DFT results

| formula | symmetry | theory | inverse range of the screening [Å⁻¹] |
|---|---|---|---|
| barium chloride (BaCl2) | P63/mmc, No. 194 | a fit to the RPA's screening (on r2SCAN's bands) | 1.32 |
| SrGa2GeSiO8 | P21/c, No. 14 | a fit to the RPA's screening (on r2SCAN's bands) | 1.34 |